compound; case; functional; remark; Voronoi atomic spin population ρ [electrons]
Si; Cd_Si, charge -1, spin 1/2, about Cs symmetry, nucleus: Si with 4 Si at 2.34 to 2.36 Å, 6.12 Å from the atom with the most spin; r2SCAN on HSE06 geometries; sensitive to the k-mesh; 0.020